{"formula": "reaction WH2(C5H5)2 + BCl3 → WHCl(C5H5)2 + BHCl2 in the gas phase", "xc": "ωB97X-D3(BJ)", "length of the reacting W–H bond in the first reactant [angstrom]": 1.70, "Mayer bond index for the W-H bond that reacts in the first reactant": 0.90, "Hirshfeld charge of W in the first reactant [e]": 0.17, "length of the reacting B–Cl bond in the second reactant [angstrom]": 1.74, "B–Cl Mayer bond order in the second reactant (reacting bond)": 1.33, "Hirshfeld charge at the B center of the second reactant [e]": 0.16}
{"formula": "reactant complex (RC) of the protolysis Mo(OH)2Cl2(g) + H2O(g) → Mo(OH)3Cl(g) + HCl(g)", "case": "triplet", "xc": "PBE0-D3(BJ)//ωB97X-D3(BJ)", "remark": "not checked against measurements", "298 K enthalpy referenced to the isolated reactants [kJ mol⁻¹]": -87.1}
{"formula": "clean C54-TiSi2(001) slab", "case": "surface Si atom (bonded to Si and 4 Ti, and to W of the adsorbate; 0.1 Å below the adsorbate-free surface's top heavy atom; one of 2 alike) beside intact adsorbed WCl5, coverage 0.64 per nm²", "xc": "r²SCAN on r²SCAN+rVV10 geometries", "remark": "the thin slab distorts; the surface is metastable, as it has a lower form; at best metastable, as a reacted form is lower", "ground-state partial charge on Si from Bader analysis [e]": -0.35, "final-state partial charge on Si from Bader analysis, including the charge of the core hole [e]": -1.00}
{"formula": "clean monoclinic HfO2(001) surface", "case": "surface Hf atom (bonded to 4 O, and to 2 F of the adsorbate; 0.8 Å below the adsorbate-free surface's top heavy atom) beside reacted SiF4 (split into F3Si (on Hf and O) and F (on Hf)), coverage 0.95 per nm²", "xc": "PBEsol ΔSCF on r²SCAN+rVV10 geometries", "remark": "its lab check passed, but had no case like this; the surface is metastable, as it has a lower form; its calibration, in a metal, may not carry over; other products may be lower; less sure for a transition metal in a compound", "Hf 4f7/2 core-level binding energy (CLBE, from the surface's pre-adsorption vacuum level, aligned to one measured peak) [eV]": 22.08}
{"formula": "hafnon (HfO4Si)", "case": "F–P defect pair (F_O–P_Si), charge -4, C1 symmetry", "xc": "RPBE at r²SCAN's lattice", "d(P–O) at the defect [angstrom]": 1.681, "mean separation of the defect's fluorine atom from 2 neighbouring hafnium atoms [angstrom]": 2.146}
{"formula": "AlRu", "sg": "Pm-3m", "case": "Ta diffusing by the vacancy mechanism, starting from Ta on Ru's site and a vacancy of Ru, whose lowest pair has Ta moved to Al's site", "xc": "r2SCAN", "Bader charge on Ta in the most stable configuration [e]": 1.19, "local magnetic moment on Ta in the most stable configuration [μB]": 0, "ground-state relaxation volume [Å^3]": 5.2, "shortest Ta–Ru interatomic distance in the most stable configuration [angstrom]": 2.53, "shortest Ta–Al interatomic distance in the most stable configuration [angstrom]": 2.77}
{"formula": "β-Si3N4(0001) with surface densities of 6.0 nm⁻² for OH and 6.0 nm⁻² for NH", "case": "band of the N-H stretch of weakly hydrogen-bonded NH bonded to two Si (one mode per cell) at the reacting site after the step O-H* + HfCl4 → O-HfCl3* + HCl, 1.5 nm² cell", "xc": "PBEsol", "remark": "not checked against measurements; the product may have lower forms; rough, from few k-points", "I_IR per cell (in-plane, x + y) [km/mol]": 50}
{"formula": "hydroxylated monoclinic ZrO2(-111), with 4.5 bridging OH per nm²", "case": "ordered monolayer of the silanetriol C12H28O3Si (O-H* + R-Si(OH)3 → O-Si(OH)2R* + H2O, R = dodecyl), 4.51 molecules per nm², 2 per cell", "xc": "rev-vdW-DF2", "remark": "this kind of calculation missed its lab check; such changes were mostly too negative; the silanes aren't cross-linked; includes a rearrangement of the surface", "Φ_coated − Φ_uncoated (step in E_vac at zero band bending) [eV]": 0.74}